Calculated properties

Compound & Symmetry & Case & Functional & Electronic density of states near the Fermi level (within about 0.4 eV) [states/eV per atom] \\
\hline
MoAl4 & Cm & Bi substituting for Al (site 1 of 7), 8.33% Bi & HSE & 0.240 \\
orthorhombic TaIr & Pmma & Bi dopant on an Ir site (site 2 of 2), on 1 of 12 sublattice sites & OFR2 & 0.720 \\
Ta2Sn & I4/mmm & Pb substituting for Ta, 1 in 18 & EV93 & 0.525 \\
tetragonal WCoNi$_{2}$ & I$\bar{4}$m2 & neutral cobalt monovacancy ($\mathrm{V_{Co}}$), periodic cell with 32 atoms & r2SCAN-L & 0.763 \\